Computed values

We ran HISS on Ta$_2$PtGa$_3$ [R-3m] and found that its near-Fermi-level density of states (DOS, window half-width ≈ 0.2 eV) is 0.262 states/eV per atom.
We ran rVV10 on ZrTi$_2$Se$_6$ [P-3m1] (-2.4% uniaxial deformation along [1-100]) and found that its near-Fermi-level density of states (DOS, window half-width ≈ 0.2 eV) is 0.285 states/eV per atom, its strain energy is 4.035 meV per atom and its tension-positive uniaxial stress is -2.341 GPa.
When HfTaN$_2$ [P6$_3$/mmc] is calculated with DFT-PBEsol (remark: doubtful), the near-Fermi-level density of states (DOS, window half-width ≈ 0.2 eV) is 0.439 states/eV per atom.
We ran DFT (LDA) on Sn$_3$Ge$_5$ [Pmm2] and found that its near-Fermi-level density of states (DOS, window half-width ≈ 0.2 eV) is 0.085 states/eV per atom.